Compound & System & Functional & Remark & Total energy relative to the AbC AcB stacking [meV per unit cell] & Spacing of the atomic planes bounding the van der Waals gap [Å] \\
\hline
PtSSe over SnS$_2$ (S, Pt and Se planes from the bottom up) at the AbC AcB/AbC BaC midpoint stacking & sites lettered from the bottom, anions in capitals, strained to a common lattice & optB86b-vdW & not checked against measurements; sensitive to the choice of valence shells & 16.70 & 2.998 \\